Calculations on RuGe$_4$ (No. 152) with LDA (remark: doubtful: the average over energy may be far from the value at the Fermi level itself, and can even change the other way) yield a density of states within about 0.4 eV of the Fermi level of 0.434 states/eV per atom.
With PBEsol, we obtain for AlSc$_6$N$_7$ (No. 139) (under 1.5 GPa) a density of states within about 0.4 eV of the Fermi level of 0.035 states/eV per atom.
Calculations on UPt2In (I4/mmm) (+2% biaxial strain in the (001) plane) with HISS yield a density of states within about 0.4 eV of the Fermi level of 0.451 states/eV per atom and a largest spin moment on one atom of 1.933 μB.
With r2SCAN, we obtain for CuSrF$_4$ (No. 63) a density of states within about 0.4 eV of the Fermi level of 0.320 states/eV per atom.
Calculations on ordered Zr$_{0.5}$Ti$_{1.5}$B (No. 2) ((100)-plane biaxial strain: +1.5%, cell clamped out of plane) with PBEsol yield a density of states within about 0.4 eV of the Fermi level of 0.799 states/eV per atom, an energy relative to the unstrained cell of 6.772 meV/atom and a mean in-plane stress, positive in tension of 5.103 GPa.
With EV93, we obtain for SrCa2Cu9 (R-3m) (-3% biaxial strain in the (0001) plane, other dimensions held) a density of states within about 0.4 eV of the Fermi level of 0.452 states/eV per atom.
With PBEsol, we obtain for V$_2$HfN$_3$ (No. 11) (lattice parameters set to HfTi$_2$N$_3$ values) a density of states within about 0.4 eV of the Fermi level of 0.561 states/eV per atom, a shear modulus (Hill average) of 95.10 GPa, a Young's modulus (Hill average) of 249.4 GPa, a Poisson's ratio (Hill average) of 0.311, a longitudinal speed of sound in a polycrystal of 6.255 km/s and a transverse speed of sound in a polycrystal of 3.274 km/s.
With vdW-DF2, we obtain for Ni$_3$CoV$_4$Si$_4$ (No. 25) a density of states within about 0.4 eV of the Fermi level of 0.677 states/eV per atom.
Calculations on Ti$_8$Si$_2$C$_3$N (No. 8) (sheared by +1.5% between the [001] and [010] axes) with HSE06 yield a density of states within about 0.4 eV of the Fermi level of 0.322 states/eV per atom, an energy relative to the unstrained cell of 1.423 meV/atom and a shear stress of 2.457 GPa.
Calculations on Ni$_{11}$Hf$_9$ (No. 87) (under 4 GPa) with PBEsol yield a density of states within about 0.4 eV of the Fermi level of 0.678 states/eV per atom.
Calculations on C12H12Br2Cl2AuN2 (P-1, No. 2) with HSE06+D3(BJ) yield a density of states within about 0.4 eV of the Fermi level of 0.091 states/eV per atom.
With BLYP, we obtain for Sn$_2$InPd$_3$ (No. 191) (P6/mmm site ordering, fraction of unlike pairs = 30%) a density of states within about 0.4 eV of the Fermi level of 0.461 states/eV per atom.
With r2SCAN+rVV10, we obtain for Mo$_2$NbO$_8$ (No. 164) (lattice parameters set to CrMo$_2$O$_8$ values) a density of states within about 0.4 eV of the Fermi level of 0.266 states/eV per atom.
With r2SCAN, we obtain for PdWV$_6$ (No. 69) a density of states within about 0.4 eV of the Fermi level of 0.883 states/eV per atom.
Calculations on ZrSc$_2$Ca$_3$O$_9$ (No. 164) with vdW-DF-cx yield a density of states within about 0.4 eV of the Fermi level of 0.724 states/eV per atom.
Calculations on ordered Zr$_{0.75}$Ti$_{0.25}$Te$_2$ (No. 166) (under 1 GPa) with rev-vdW-DF2 (remark: doubtful) yield a density of states within about 0.4 eV of the Fermi level of 0.414 states/eV per atom.